Simulation summary

Cu$_4$Ge$_2$Ti$_3$ [P$\bar{6}$2m] | r²SCAN (remark: doubtful) | electron-phonon resistivity at 300 K: 94 micro-ohm cm
MnTa2O6 [C2/m] | r²SCAN | heat of formation: -2.8 eV atom⁻¹